DFT results

When Ca2SnI6 [R-3m] is calculated with rev-vdW-DF2, the mean electron effective mass is 0.38 m_e.
When trigonal Al1 O3 Si1 [P3̄1m] (-2% uniaxial strain parallel to [11̄00]) is calculated with TASK (remark: doubtful), the mean electron effective mass is 1.39 m_e.
We ran PBEsol on monoclinic Pb₅ZnSe₆ (lead zinc selenide) [C2/m] (+1% uniaxial strain parallel to [001]) and found that its mean electron effective mass is 0.15 m_e.
We ran rVV10 on monoclinic C₄H₁₀N₂O₄ [P2₁/c] (remark: doubtful) and found that its mean electron effective mass is 4.18 m_e.
We ran PBEsol on BaSr2MgAs2O [I4mm] (on the lattice of BaSr2MgSb2O) and found that its mean electron effective mass is 0.08 m_e.
We ran r2SCAN on monoclinic yttrium zirconate [C2/m] and found that its mean electron effective mass is 0.51 m_e.
We ran LDA on hexagonal Ge₂Bi₂Te₅ (-0.8% biaxial strain parallel to (0001)) (remark: doubtful) and found that its mean electron effective mass is 0.09 m_e.
We ran r2SCAN on rhombohedral Lu₃AlTe₆ (lutetium aluminum telluride) [R3̄] and found that its mean electron effective mass is 0.51 m_e.
We ran PBEsol on monoclinic C₄H₇BrINTe₂ [Cc] and found that its mean electron effective mass is 1.91 m_e.
We ran r2SCAN on trigonal ScBiO₃ (scandium bismuth oxide) [P3̄m1] and found that its mean electron effective mass is 0.56 m_e.
We ran TASK on vacancy-ordered double perovskite Rb₂SeBr₆ (+2.4% uniaxial strain parallel to [111]) (remark: doubtful) and found that its mean electron effective mass is 0.60 m_e.
When B-ditantalum pentoxide (-1.5% uniaxial strain parallel to [100]) is calculated with PBEsol, the mean electron effective mass is 1.50 m_e.
We ran rVV10 on trigonal ordered SnTe₀.₂₅S₁.₇₅ [P3m1] (+3% biaxial strain parallel to (0001)) (remark: doubtful: the gap is so narrow that the bands may be inverted) and found that its mean electron effective mass is 0.08 m_e.
We ran LDA (VWN) on half-Heusler TiNiPb [F4̄3m] and found that its mean electron effective mass is 0.78 m_e.
When tetragonal ordered In₀.₂Al₀.₈As₀.₈Sb₀.₂ [I4̄m2] (+2.4% biaxial strain parallel to (001)) is calculated with LAK, the mean electron effective mass is 0.18 m_e.
When CsAu [Pm-3m] (at 4 GPa) is calculated with WC, the mean electron effective mass is 0.16 m_e.